Calculated properties

Pd5Cu10Sn3 in I4mm, (001) surface; RPBE; E<sub>ad</sub> of H using RPBE 0.42 eV